Computed values

At the r2SCAN-L level, the (1 0 0) Ta₅Pd surface in Cmmm (film thickness 9.2 Å) shows a work function φ of 4.51 eV.
At the DFT-r2SCAN level, a free-standing 2D crystal of Ni₅SiSe₂ in I4/mmm (1L nanosheet) shows a work function φ of 4.74 eV.
At the r2SCAN+rVV10 level, the (1 0 1) TlInF₃ surface in I4/mmm (film thickness 12.7 Å) (remark: doubtful) shows a work function φ of 4.40 eV.
According to MGGAC, a (101̄0) slab of Sc₃Ru₂NiSn₃ (thickness ≈ 13 Å, indices referred to the ordered cell, Hf substituted for the outermost Sc) has a work function φ of 4.31 eV.
According to r2SCAN+SOC, the (112̄0) BaAg₂ surface in P6/mmm (film thickness 9.6 Å) has a work function φ of 2.89 eV.
At the DFT-HSE06 level, the (112̄0) Hf₄AuC₂P surface in P6̄m2 (film thickness 5.0 Å) shows a work function φ of 3.73 eV.
At the DFT (LDA) level, the (101̄0) Zr₂Pd₄ZnAl surface in P3̄m1 (film thickness 3.7 Å) shows a work function φ of 4.30 eV.
At the DFT-r2SCAN level, the (112̄0) Au₅CuSn₆ surface in P3̄1m (film thickness 11.2 Å) shows a work function φ of 4.45 eV.
At the DFT (LDA) level, a free-standing 2D crystal of TaWS₃Se in Pm (2 ML) (remark: doubtful) shows a work function φ of 5.82 eV.
According to r2SCAN+SOC, the (1 0 0) BaRu₂Ge₂ surface in Fddd (film thickness 9.5 Å) has a work function φ of 3.76 eV.
According to HISS, the (1 0 1) Pd₄Si surface in P4/nbm (film thickness 9.1 Å) has a work function φ of 4.77 eV.
According to vdW-DF3-opt1, the (101̄0) Sc₂SiTe surface in R3̄m (film thickness 6.8 Å) has a work function φ of 3.43 eV.